Computed values

Al$_{5}$As$_{2}$Sb$_{3}$ [R3m], (11-20) surface plane, 4.2 Å film
functional: DFT (LDA)
electron affinity: 3.8 eV

MgO$_{6}$Si$_{2}$Zn [C2/c], (001) surface plane, 9.9 Å film
functional: HSE12
electron affinity: 3.2 eV

MgCd4Se2Te3 [Cm], (010) surface, 8.9 Å film
functional: DFT-r2SCAN
electron affinity: 3.8 eV

BiISr$_{2}$, (11-20) film, about 10 Å thick (on the ordered crystal's own axes), with Sb for the outermost Bi
functional: TM
electron affinity: 2.6 eV

Cl$_{6}$Na$_{2}$Pd [R-3], sheet, 1 layer
functional: TASK
electron affinity: 6.0 eV

MoReSe$_{6}$Ta [Cm], sheet, 1 layer
functional: rVV10
electron affinity: 4.3 eV

Y2PbTe4 [C2/m], (001) surface, 6.8 Å film
functional: DFT-PBEsol
electron affinity: 5.1 eV

BaBrPSr [R3m], (11-20) surface plane, 4.5 Å film
functional: MS0
electron affinity: 1.6 eV

MoS$_{3}$SeW [Cm], sheet, 2 layers
functional: rVV10
remark: doubtful
electron affinity: 4.9 eV

Ag$_{2}$BaGeS$_{4}$ [I222], (100) surface plane, 10.0 Å film
functional: HISS
remark: doubtful: a label or description may not fit the structure that was computed
electron affinity: 3.6 eV

In2SSeTe [Cm], sheet, 2 layers
functional: TASK
remark: doubtful
electron affinity: 4.9 eV

AuCaP [P6$_{3}$/mmc], (11-20) surface plane, 4.2 Å film
functional: DFT-r2SCAN
electron affinity: 3.2 eV